Computed values

Calculations on the recoil ejection of WF from the surface of clean W(110) surface after addition of 4.7 F/nm² (whole WF group kicked away from the surface along its normal, ligands shared with neighbours included, 10 W-W, 1 W-F and 1 F-W surface bonds, W 1.52 Å below the topmost atom, 0.85 nm² slab cell at 0 K, single trajectory, 11.75 eV recoil) with r²SCAN molecular dynamics yield an atomic-sphere magnetic moment of the WF group at t = 175.04 fs of 3.69 Bohr magnetons and an atomic-sphere magnetic moment of the WF group at t = 233.88 fs of 3.88 Bohr magnetons.